Computed values

Q: What does DFT-r2SCAN give for iron substituting for copper (Fe_Cu) (site 1 of 4) in Mg3ZrCu8 (P3m1, no. 156) (substituted fraction x = 1/24)?
A: The cell parameter a is 4.958 Å, the cell parameter along the c axis is 8.016 Å, the average distance from the dopant site to its 6 nearest neighbors is 2.476 Å and the relative change in mean atomic volume is 0.352 %.

Q: What does DFT (LDA) give for Bi substituting for Ag in alpha-AgGaO2 (R-3m) (1 in 13)?
A: The total spin magnetic moment of the cell is 1.923 Bohr magnetons and the largest atomic spin magnetic moment is 0.797 Bohr magnetons.

Q: What does DFT-r2SCAN give for orthorhombic CaPbO3(100) surface (slab thickness = 8.9 Å)?
A: The E_surf is 1.13 J/m².

Task: estimate the r2SCAN+D3(BJ) result for Ti3InS6 (R-3, no. 148) (remark: doubtful: it relaxed to a cell whose proportions differ from the given one's by over 8%).
Answer: near-Fermi-level density of states (DOS, window half-width ≈ 0.4 eV) 0.466 states/eV per atom

Q: What does DFT (LDA) give for IrIn2O6(001) surface (P42/mnm, no. 136) (slab thickness = 9.8 Å)?
A: The magnetic moment is 0.00 μ_B/atom.

Task: estimate the r2SCAN+D3(BJ)-ATM+SOC result for Ti5Ge (Cmmm, no. 65).
Answer: V/N 16.2 Å3/atom

Q: What does DFT-r2SCAN give for tin substituting for thallium (Sn_Tl) in Hf2TlC MAX phase (substituted fraction x = 1/8)?
A: The cell parameter a is 3.334 Å, the cell parameter along the c axis is 14.72 Å, the average distance from the dopant site to its 12 nearest neighbors is 3.232 Å and the relative change in mean atomic volume is -0.177 %.

Task: estimate the DFT-PBEsol result for a (001) slab of NbIr (thickness t ≈ 10 Å).
Answer: near-Fermi-level density of states (DOS, window half-width ≈ 0.2 eV) 0.791 states/eV per atom

Q: What does MACE-MPA-0 (machine-learned potential) give for Sr3Co2O4Cl2(101) surface (I4/mmm, no. 139) (slab thickness = 7.6 Å)?
A: The E_surf is 0.69 J/m².

Q: What does r2SCAN+SOC give for Hf3TiIn(001) surface (Cmcm, no. 63) (slab thickness = 6.5 Å)?
A: The near-Fermi-level density of states (DOS, window half-width ≈ 0.2 eV) is 1.093 states/eV per atom.

Q: What does DFT-r2SCAN give for sodium substituting for calcium (Na_Ca) in Ca2RuZn3 (R-3m, no. 166) (substituted fraction x = 1/8)?
A: The ΔE_sub is 0.65 eV.

Task: estimate the DFT-PBEsol result for Ti3Cu(110) surface (P4/mmm, no. 123) (slab thickness = 4.0 Å).
Answer: near-Fermi-level density of states (DOS, window half-width ≈ 0.2 eV) 1.401 states/eV per atom

Task: estimate the DFT-HSE06 result for phosphorus substituting for nitrogen (P_N) in ZnGaNO (Pca21, no. 29) (substituted fraction x = 1/8).
Answer: ΔE_sub 1.55 eV

Q: What does DFT-PBEsol give for Ta3Ga2N(001) surface (P4132, no. 213) (slab thickness = 7.0 Å)?
A: The near-Fermi-level density of states (DOS, window half-width ≈ 0.2 eV) is 0.631 states/eV per atom.

Q: What does DFT-HSE06 give for FeRu3Al12 (Amm2, no. 38)?
A: The theoretical density is 4.269 g/cm3, the average nearest-neighbor distance ⟨dNN⟩ is 2.403 Å, the cell parameter a is 6.478 Å, the cell parameter along the b axis is 9.062 Å, the cell parameter along the c axis is 9.050 Å and the average distance between Fe and its 9 nearest neighbours is 2.457 Å.

Task: estimate the DFT-PBEsol result for silicon substituting for antimony (Si_Sb) in Ti2Ni9Sb (P4/mmm, no. 123) (substituted fraction x = 1/4).
Answer: ΔE_sub -1.32 eV

Q: What does DFT-r2SCAN give for ordered LiSi0.5Ge1.5As3 (P1, no. 1)?
A: The E_form is -0.22 eV atom⁻¹.

Task: estimate the r2SCAN+SOC result for B2 CoSi.
Answer: near-Fermi-level density of states (DOS, window half-width ≈ 0.4 eV) 0.510 states/eV per atom, largest atomic spin magnetic moment 0.936 Bohr magnetons and magnitude of the largest atomic orbital magnetic moment 0.017 Bohr magnetons

Task: estimate the DFT-HSE06 result for Tl2PdClBr3(010) surface (Amm2, no. 38) (slab thickness = 15.2 Å).
Answer: calculated lowest direct band-gap energy E_dir 2.236 eV

Task: estimate the DFT-HSE06 result for Zr2Ti4MoN7(001) surface (C2/m, no. 12) (slab thickness = 13.5 Å).
Answer: WF 2.07 eV

Q: What does DFT (LDA) give for gallium substituting for zinc (Ga_Zn) (site 2 of 4) in ordered ZnS0.75Se0.25 (Pmc21, no. 26) (substituted fraction x = 1/16) (remark: doubtful)?
A: The total spin magnetic moment of the cell is 0.480 Bohr magnetons and the largest atomic spin magnetic moment is 0.136 Bohr magnetons.

Q: What does WC give for antimony substituting for sulfur (Sb_S) in FeSeS (P21/c, no. 14) (substituted fraction x = 1/8) (remark: doubtful: the moment doesn't fit the electron count, so bands are partly filled on this k-mesh)?
A: The total spin magnetic moment of the cell is 0.847 Bohr magnetons and the largest atomic spin magnetic moment is 0.417 Bohr magnetons.

Q: What does MS1 give for ordered Cd0.2Zn0.8S0.4Te0.6(11-20) surface (R3m, no. 160) (slab thickness = 8.3 Å) (remark: doubtful: it includes the strain energy of another functional's geometry)?
A: The E_surf is 0.24 J/m².

Task: estimate the DFT-PBEsol result for the (110) surface of ScTiO (P4/nmm) (4.4 Å film).
Answer: near-Fermi-level density of states (DOS, window half-width ≈ 0.2 eV) 0.632 states/eV per atom

Task: estimate the DFT-HSE06 result for a neutral germanium-on-selenium antisite (Ge_Se) (site 1 of 3) in SnGe6Se3Te4 (Cm, no. 8) (56-atom supercell, referenced to the pure elements) (remark: doubtful: it includes the strain energy of another functional's geometry).
Answer: E_f 1.87 eV

Q: What does DFT-r2SCAN give for a (10-11) slab of Ta7Cr6 (approximately 8 Å thick, with Fe on the outermost Cr sites) (remark: doubtful)?
A: The magnetic moment is 0.28 μ_B/atom.

Q: What does DFT-PBEsol give for Sc2BiO(100) surface (P4/nmm, no. 129) (slab thickness = 10.5 Å)?
A: The E_surf is 1.06 J/m².

Q: What does EAM (force field) give for FeCo3Pd3(100) surface (Imm2, no. 44) (slab thickness = 6.6 Å)?
A: The E_surf is 1.94 J/m².

Task: estimate the SevenNet-0 (machine-learned potential) result for Sc4CuAuAg6 (I4mm, no. 107).
Answer: isotropic shear modulus μ (Hill approximation) 24.25 GPa, E_Hill 66.71 GPa, highest Γ-point phonon frequency of the simulation cell 224.2 cm-1, energy of mixing ΔE_mix (reference states: Sc2AuAg3 and Sc2CuAg3, both in space group P4mm) 2.823 meV/atom, Poisson's ratio (Voigt–Reuss–Hill average) 0.375 and polycrystalline longitudinal elastic wave velocity vl 3.878 km s⁻¹

Q: What does DFT-PBEsol give for Tl2S2Te (Cmc21, no. 36)?
A: The calculated lowest direct band-gap energy E_dir is 0.488 eV.

Q: What does N12-SX give for neutral interstitial antimony (Sb_i) in KCdSbCl6 (P312, no. 149) (27 atoms/cell)?
A: The calculated largest energy gap near the Fermi level is 1.753 eV, the calculated E_gap (HOMO-LUMO) is 1.753 eV, the total spin magnetic moment of the cell is 1 Bohr magnetons and the largest atomic spin magnetic moment is 0.513 Bohr magnetons.

Task: estimate the DFT-r2SCAN result for Pt3Pd2Zn4(11-20) surface (P-3m1, no. 164) (slab thickness = 6.4 Å).
Answer: WF 4.96 eV